Simulation summary

With PET-OMat-S (machine-learned potential), we obtain for Ca1 Ni2 Pb6 Pd2 (Amm2, No. 38) a K_0 of 63 GPa.
Calculations on S4 Se2 Sn2 W1 (P-1, No. 2) (C2/m ordered phase) with DFT (LDA) yield a density of states N(E) averaged over approximately E_F ± 0.4 eV of 0.432 states/eV per atom.